{"compound": "CsOH·3H2O", "space_group": "P21/c", "system": "Sr_{Cs} center", "method": "DD-RSH-CAM", "(+1/0) thermodynamic transition level above the valence band edge [eV]": 8.50, "(+1/0) thermodynamic transition level below the conduction band edge [eV]": 1.03, "(0/−1) thermodynamic transition level above the valence band edge [eV]": 9.02, "(0/−1) thermodynamic transition level below the conduction band edge [eV]": 0.51}